Calculated properties

Q: What does MS-B86bl give for Hf6Sn2As [P-62m]?
A: The density of states within about 0.2 eV of the Fermi energy is 0.417 states/eV per atom.

Q: What does HISS give for rock-salt AsYb?
A: The density of states within about 0.2 eV of the Fermi energy is 0.936 states/eV per atom and the average electron speed at the Fermi level is 5.174 10⁵ m/s.